Computed values

Crystal; Space group; System; Theory; Thermoelectric power factor (PF) anisotropy ratio, best/worst axis, with electron doping optimised for the best axis (AMSET, T = 300 K); Peak dimensionless figure of merit for electron carriers at 300 K with an assumed phonon thermal conductivity κ_ph; Electron deformation potential [eV]; ε_inf specified in the AMSET settings; Static dielectric constant used in AMSET
TlAg6Cu6Al11S24; C2; temperature: 300, carriers: electrons, doping: 19; r2SCAN; 1.4; 0.07; 4.8; 6.1; 8.5